Calculated properties

Ag2 Ba1 Hf1 O4 (C2/m), (010) slab, 5.1 Å film by GGA-PBEsol => calculated band gap 1.06 eV
Ge1 N2 O1 Si1 (P2₁), (100) slab, 4.8 Å film by PBE+D3(BJ) => electron affinity 4.22 eV
manganese pyrovanadate (Mn₂V₂O₇) (C2/m), (110) slab, 10.0 Å film by GGA-PBEsol => mean distance to the nearest neighbour 1.782 Å, distance between the film's outermost nuclei 9.239 Å, shortest distance between two atoms 1.712 Å
Pt3 S2 Se4 (C2/m), neutral S self-interstitial, 27-atom cell, from the pure elements by optB88-vdW (remark: doubtful: it includes the strain energy of another functional's geometry) => formation energy 3.47 eV
MgZnTe2 (P-4m2), Cl substituting for Te, 1 in 16 by r²SCAN => calculated widest gap near the Fermi level 1.964 eV, calculated gap between filled and empty levels 0.000 eV
TiW4 (C2/m) by AM05 (remark: doubtful: it includes the strain energy of another functional's geometry) => formation energy -0.04 eV/atom
cementite (iron carbide) (Pnma) by GGA-PBE => magnetic moment 1.38 μB/atom [experiment: saturation moment per atom = 1.2 μB (cementite, 291 K, average per Fe atom at 18 C)]
Na1 Sb1 Se1 Te1 (Pmn2₁) by HSE06@PBE (remark: doubtful: the k-points may have missed a band edge, or a crossing of bands) => calculated widest gap near the Fermi level 0.363 eV, calculated gap between filled and empty levels 0.363 eV
Mo1 Se3 Te1 W1 (C2/m), 2D sheet, 2 layers by r²SCAN => electron affinity 3.64 eV
tungsten trioxide (WO₃) (Cmcm) by GGA-PBE => lattice constant a 5.512 Å, lattice constant b 5.537 Å, lattice constant c 7.537 Å
Al1 Au1 Sn2 (P3̄m1) by GGA-PBE => density of states within about 0.2 eV of the Fermi level 0.384 states/eV per atom
LiNbO3-type magnesium metasilicate, neutral Si-on-Mg antisite, 40-atom cell, from the pure elements by r²SCAN => formation energy 6.60 eV
Zr3GeO8 (I-42m), neutral Zr vacancy (8-fold site), 24-atom cell, from the pure elements by GGA-PBE => formation energy 16.60 eV
GeSe2 (I-42d), (110) surface, 12.9 Å film by HSEsol => ionization potential 6.86 eV
Ga2Al3As3Sb2 (Cm), neutral Sb vacancy (next to 4 Al), 30-atom cell, from the pure elements by LDA (remark: doubtful: it includes the strain energy of another functional's geometry) => formation energy 3.16 eV
SnSi2 (I4/mmm), neutral Si vacancy, 27-atom cell, Sn-rich by GGA-PBEsol => formation energy 0.62 eV
Al2 B4 Mn3 V1 (Cm) by LDA (remark: doubtful: it includes the strain energy of another functional's geometry) => formation energy -0.55 eV/atom
MgNi4S6 (R-3), (0001) surface, 5.3 Å film by MACE-MPA-0 (machine-learned potential) => surface energy 0.98 J/m2
Co1 Mn1 O2 (P3̄m1) by r²SCAN => magnetic moment 1.49 μB/atom
Ni1 Pd2 Pt1 Si2 (P4̄m2), Al dopant on a Pt site, 1 in 4 by GGA-PBEsol => substitution energy 1.45 eV
Al1 As2 Ga1 In2 P2 (Fmm2) by LDA => bulk modulus 73 GPa
alpha-hexacelsian (barium aluminosilicate) by HSE06@PBE => calculated widest gap near the Fermi level 6.733 eV, calculated gap between filled and empty levels 6.733 eV
Mo1 S1 Se1 (Cm), 2D sheet, 1 layer by r²SCAN+D3(BJ) => electron affinity 4.15 eV
HfTiC2 (Pmmn), (010) surface, 9.1 Å film by GGA-PBEsol => density of states within about 0.2 eV of the Fermi level 0.158 states/eV per atom
Au2 Cu1 (P3̄m1), (0001) slab, 13.4 Å film by GGA-PBE => work function 4.83 eV
Al5 As1 P4 (I4̄), (100) slab, 17.6 Å film by LDA => electron affinity 4.61 eV
Al2 P3 Sc1 (P6̄m2), (112̄0) slab, 3.6 Å film by GGA-PBE => calculated band gap 0.52 eV
W3SiGe5 (Fmm2), (010) surface, 14.1 Å film by r²SCAN => density of states within about 0.2 eV of the Fermi level 0.544 states/eV per atom
S3 Se1 W2 (Pmn2₁), 2D sheet, 1 layer by HSE06 (remark: doubtful) => ionization potential 6.12 eV
strontium digermanide (SrGe₂) (P3̄m1), neutral Sr self-interstitial, 27-atom cell, Sr-rich by GGA-PBE => formation energy 3.12 eV
BeZnSe2 (I-42d), (110) surface, 9.7 Å film by GGA-PBE => electron affinity 3.37 eV
molybdenum (Mo), (001)-oriented film, about 8 Å thick, with Ta for the outermost Mo by r²SCAN => work function 4.06 eV